Ba4Sb3 (space group I-43d, #220)
functional: r2SCAN+rVV10
volumetric mass density: 5.33 g/cc
energy above the lowest-energy combination of other phases: 31 meV per atom
E_coh: 3.75 eV atom⁻¹
density of states at the Fermi level: 1.10 per eV per atom

stannite-type Cu2HgSiTe4(001)
functional: r2SCAN+rVV10
surface formation energy: 0.45 J m-2

columbite-type MgV2O6
functional: SCAN
volumetric mass density: 4.11 g/cc

La4Ge3 (space group I-43d)
functional: r2SCAN
average energy of a set of vacancies: 2.48 eV

Ag2BeSiO4(012) (space group Pca2_1, #29)
functional: r2SCAN
surface formation energy: 0.73 J m-2

Zn2TaN3 (space group Cmc2_1, #36)
functional: r2SCAN
flatness of the Wulff polyhedron: 1.28
mean surface energy of the equilibrium morphology: 1.541 J m-2

double perovskite Sr2ErTaO6
functional: r2SCAN
bulk modulus B0: 155 GPa

Mg2Ni2Ta2O9 (space group P-3c1), (01-12) surface
functional: HSE06, as a correction to r2SCAN+U+rVV10
HSE06 ionisation potential (IP): 7.70 eV
electron affinity (EA) from the HSE06 hybrid functional: 2.62 eV

LaCo5P3 (space group Cmcm)
functional: r2SCAN
total magnetic moment per atom: 0.36 μ_B/atom

In31AsO48 (space group R3)
functional: r2SCANh
average volume per atom: 12.6 Å3/atom

NiTeO3(001) (space group Pnma, #62)
functional: r2SCAN+U+rVV10
valence band maximum below the vacuum level: 5.94 eV

Sr8Fe3N8(201) (space group C2/m, #12)
functional: r2SCAN
electron work function: 2.09 eV

BaBAsO5 (space group P3_121, #152)
functional: r2SCAN
modulus of elasticity in shear: 44 GPa
elastic modulus (E): 112 GPa

WSiO5 (space group Cc, #9)
functional: r2SCAN
static permittivity εs in the screened Coulomb potential of a point charge: 10.2

MoRu3 (space group P6_3/mmc, #194)
functional: r2SCAN
total magnetic moment per atom: 0.00 μ_B/atom

Ba7Sr5Mo4N16 (space group P2_1, #4), Zr on the Mo site
functional: r2SCAN, against HSE06's band edges
EC − ED: 1.81 eV
acceptor level above the VBM: 1.26 eV
depth of the defect's deepest level from the nearer band edge: 1.26 eV

TlNi3O6 (space group C2/m)
functional: r2SCAN
total magnetic moment per atom: 0.00 μ_B/atom

NaSbI4 (space group P2/c, #13)
functional: r2SCAN+rVV10
total magnetic moment per atom: 0.00 μ_B/atom

ErZnAsO(102) (space group P4/nmm, #129)
functional: r2SCAN+rVV10
remark: 4f levels left out
valence band maximum below the vacuum level: 3.91 eV

SrIn2O4 (space group Pnma), Cu on In's site
functional: r2SCAN, against HSE06's band edges
EC − ED: 2.61 eV
acceptor level above the VBM: 2.01 eV
depth of the defect's deepest level from the nearer band edge: 1.45 eV

Na2Zn2C12O12·2H2O (space group P2_1/c, #14)
functional: r2SCAN
volumetric mass density: 2.54 g/cc
energy above the lowest-energy combination of other phases: 145 meV per atom
E_coh: 5.32 eV atom⁻¹

MgCdZn2Se4 (space group I-42m), interstitial Ag
functional: r2SCAN+rVV10
partial atomic volume of a single added Ag atom: 21.4 Å^3
change in total magnetization of the cell upon insertion of one Ag atom: 0.00 μB

PbZr2TiO8 (space group P2)
functional: r2SCAN
modulus of elasticity in shear: 61 GPa
elastic modulus (E): 161 GPa

La2NiBi4 (space group P-4m2, #115)
functional: r2SCAN
total magnetic moment per atom: 0.00 μ_B/atom

Hf3Ni7(10-1) (space group P-1, #2), spin-unpolarized
functional: r2SCAN
electron work function: 4.31 eV

Ba3LaIn4(103) (space group P4/mmm, #123)
functional: PBEsol
surface formation energy: 0.62 J m-2

CuAuS (space group Cmme, #67)
functional: r2SCAN
volumetric mass density: 7.35 g/cc
energy above the lowest-energy combination of other phases: 73 meV per atom
E_coh: 3.55 eV atom⁻¹

Ba3Sn5 (space group Cmcm)
functional: PBEsol
volumetric mass density: 6.22 g/cc
energy above the lowest-energy combination of other phases: -23 meV per atom
density of states at the Fermi level: 0.51 per eV per atom

CaPtGa (space group Pnma, #62)
functional: r2SCAN
modulus of elasticity in shear: 26 GPa
elastic modulus (E): 70 GPa

MgZn2S3 (space group Cmc21), neutral S vacancy, S-rich
functional: r2SCAN
E_f: 4.16 eV

inverse trirutile Cr2WO6(110) (space group P4_2/mnm, #136), atoms: relaxed in HSE06, against: GaAs
functional: band alignment (HSE06, as a correction to r2SCAN)
ΔEc relative to GaAs (HSE06): -1.19 eV
HSE06 valence band offset (hole barrier) from GaAs: 2.67 eV
lowest carrier injection barrier from GaAs calculated with the HSE06 hybrid functional: -1.19 eV

Nb3SbTe3 (space group P6_3/m, #176)
functional: r2SCAN+rVV10
average volume per atom: 25.6 Å3/atom